Simulation summary

| Formula | Space group | Functional | Result |
|---|---|---|---|
| strontium monocarbide | C2/m, no. 12 | r²SCAN+rVV10 | CIE L* 72; CIE 1976 a* coordinate 3; CIE b* 50; chroma (C*ab) 51 |
| CaYGa4 | I-4m2, no. 119 | r²SCAN | CIE L* 72; CIE 1976 a* coordinate 2; CIE b* 2; chroma (C*ab) 3 |
| PtAlTaO6 | P42nm | r²SCAN | avg. Bader charge (Pt) 1.70 e; avg. Bader charge (Al) 2.60 e; avg. Bader charge (Ta) 3.06 e; avg. Bader charge (O) -1.23 e |
| SrPb2Sn3Te6 | C2/m | r²SCAN+rVV10 | mean Sr Bader volume 20.4 Å^3; mean Pb Bader volume 28.1 Å^3; mean Sn Bader volume 25.9 Å^3; mean Te Bader volume 41.5 Å^3 |